Compound & Symmetry & Method & Result \\
\hline
GeO$_{6}$TeZn & P312, No. 149 & r2SCAN meta-GGA & fraction of the positive contribution to thermal expansion canceled by modes with negative Grüneisen parameters at 300 K (r2SCAN) 0.00 %; direction-averaged CLTE at 300 K (full QHA with r2SCAN) 9.4 10⁻⁶/K \\
Zr3TiN4 & P-3m1 & isotropic Eliashberg theory in r²SCAN & T$_{c}$ (isotropic Migdal–Eliashberg) 0.0 K \\
BiGa$_{3}$Lu$_{2}$Mo$_{2}$O$_{12}$ & I4$_{1}$/acd, No. 142 & r²SCAN+U & modulus of rigidity (G) 65 GPa; tensile modulus 173 GPa \\
CuFe$_{2}$S$_{4}$Zn & I$\bar{4}$2m, No. 121 & r2SCAN meta-GGA & formation energy from the elements -0.62 eV/atom \\
TiW2O & P4/nmm & r²SCAN+rVV10 & formation energy from the elements -1.28 eV/atom \\
Hf4TeS & P63/mmc & linear response in r²SCAN & e-ph coupling parameter λ from the r²SCAN meta-GGA 0.23 \\
CsF$_{5}$O$_{2}$W(11$\bar{1}$) surface & C2, No. 5 & r²SCAN+rVV10 & E$_{surf}$ 0.18 J/m2 \\
In$_{4}$Rh$_{3}$Ru & Cmmm, No. 65 & r²SCAN+rVV10 & modulus of rigidity (G) 85 GPa; tensile modulus 220 GPa \\